First-principles data

wurtzite ZnO (P6_3mc, No. 186), Pb_Zn, charge +1, spin 1/2, about C3v symmetry, nucleus: Pb with 4 O at 2.17 to 2.19 Å, part of the defect and with the most spin | DFT-HSE06 (remark: the isotropic part lacks core polarization) | Fermi-contact hyperfine coupling of ²⁰⁷Pb 26655 MHz | b for ²⁰⁷Pb (A∥ = a + 2b) 2.73 MHz